Simulation summary

* bare Ge(100), with buckled dimers (p(2×2)), surface Ge atom (bonded to 3 Ge, and to Ga of the adsorbate; 0.2 Å below the adsorbate-free surface's top heavy atom) beside intact adsorbed GaEt3, coverage 0.78 per nm²: r2SCAN on r2SCAN+rVV10 geometries (remark: at best metastable, as a reacted form is lower) ground-state partial charge on Ge from Bader analysis -0.06 e, Bader atomic charge q(Ge) in the core-hole final state, hole charge counted -0.33 e
* α-cristobalite SiO<sub>2</sub>(101) with 4.9 Q³ silanols/nm², Ge atom (in C6H18Cl2GeSbSi2; bonded to 2 Cl and Sb, and to O of the surface) of the adsorbed product of the step O-GeCl3* + Sb(SiMe3)3 → O-GeCl2(Sb(SiMe3)2)* + SiMe3Cl (earlier: GeCl4 binds at O-H and loses Cl as HCl), coverage 0.61 per nm²: r2SCAN on r2SCAN+rVV10 geometries (remark: the product may have lower forms) ground-state partial charge on Ge from Bader analysis 1.40 e
* α-quartz GeO<sub>2</sub>, Y<sub>Ge</sub>-F<sub>O</sub> complex, charge -2: r2SCAN q<sub>Bader</sub>(Ge) for one atom 2.3 Å from the defect center 1.36 e, O Bader charge (mean of 2 atoms, 2.6 Å from defect centre) -1.29 e, q<sub>Bader</sub>(Ge) for one atom 2.9 Å from the defect center 2.55 e, O Bader charge (mean of 2 atoms, 2.9 Å from defect centre) -1.29 e, q<sub>Bader</sub>(O) for one atom 3.3 Å from the defect center -1.26 e, O Bader charge (mean of 2 atoms, 3.4 Å from defect centre) -1.27 e
* cubic Y<sub>2</sub>O<sub>3</sub> (space group Ia-3, No. 206), Vac<sub>Y</sub>-Ge<sub>Y</sub> complex, charge -2, on the Y site with 6 O at 2.28 Å and the Y site with 6 O at 2.25 to 2.33 Å, atom: Ge with 4 O at 1.76 to 1.82 Å, part of the defect: r2SCAN ground-state q<sub>Bader</sub>(Ge) 2.37 e